DFT results

## RuMn3O8 [Pm], uniaxially strained by +1.6% along [100]
PBE results
remark: not the ground state; doubtful
density of states within about 0.4 eV of the Fermi level: 0.230 states/eV per atom
spin polarisation near the Fermi level: 33.86 %
largest spin moment on one atom: 2.785 μB
energy relative to the unstrained cell: 0.357 meV/atom
uniaxial stress, positive in tension: 0.982 GPa

## GaB5N3P3 [P3m1], at a pressure of 1.5 GPa
r2SCAN+D3(BJ) results
density of states within about 0.4 eV of the Fermi level: 0.092 states/eV per atom

## InB5N4P2 [Cm]
PBE+D3(BJ) results
density of states within about 0.4 eV of the Fermi level: 0.083 states/eV per atom

## Zr4Co7Ge6 [Im-3m], +3.6% biaxial strain parallel to (111), zero out-of-plane strain
PBE results
density of states within about 0.4 eV of the Fermi level: 0.621 states/eV per atom
energy relative to the unstrained cell: 42.94 meV/atom
mean in-plane stress, positive in tension: 12.05 GPa

## Nb2WVO8 [C2/m], +1.6% biaxial strain in the (100) plane
revPBE results
remark: not the ground state
density of states within about 0.4 eV of the Fermi level: 0.557 states/eV per atom
spin polarisation near the Fermi level: 12.62 %
largest spin moment on one atom: 1.970 μB

## Na9Ga4 [Cmcm], at 2 GPa
LDA results
remark: doubtful
density of states within about 0.4 eV of the Fermi level: 0.384 states/eV per atom

## Ti4W3IrSi8 [Pm], uniaxial ε_[010] = +3%, ε_⊥ = 0
PBE results
density of states within about 0.4 eV of the Fermi level: 0.612 states/eV per atom

## ZrTi3Nb2N6 [P4/mmm], uniaxially strained by +4.5% along [100]
TPSS results
density of states within about 0.4 eV of the Fermi level: 0.458 states/eV per atom

## Chevrel-phase Mo6InSe8, +2% biaxial strain parallel to (0001), zero out-of-plane strain
GFN1-xTB (tight binding) results
density of states within about 0.4 eV of the Fermi level: 0.796 states/eV per atom
energy relative to the unstrained cell: 8.334 meV/atom
mean in-plane stress, positive in tension: 2.755 GPa

## MnFe2Co4Ni5 [Pmmm], uniaxially strained by +1.2% along [001]
PBEsol results
density of states within about 0.4 eV of the Fermi level: 1.046 states/eV per atom
spin polarisation near the Fermi level: -17.57 %
largest spin moment on one atom: 2.696 μB
uniaxial stress, positive in tension: 1.998 GPa

## Co3NiSi8 [C2/m], ε_biax = -0.5% in the (001) plane
PBEsol results
density of states within about 0.4 eV of the Fermi level: 0.263 states/eV per atom
energy relative to the unstrained cell: 0.592 meV/atom
mean in-plane stress, positive in tension: -1.466 GPa

## Nb2S2SeTe [P3m1], P3m1-ordered, unlike-pair fraction 23%
optB86b-vdW results
remark: doubtful
density of states within about 0.4 eV of the Fermi level: 0.804 states/eV per atom